First-principles data

[r2SCAN] Ta5Mo [C2/m] (remark: without LO-TO splitting): maximum zone-center phonon frequency (no LO-TO splitting) = 210 cm^-1
[PET-OMat-S (machine-learned potential)] CaCo2O6 [P-31m, No. 162], uniaxial strain ε = +0.75% along [11-20] (remark: without LO-TO splitting): maximum zone-center phonon frequency (no LO-TO splitting) = 624 cm^-1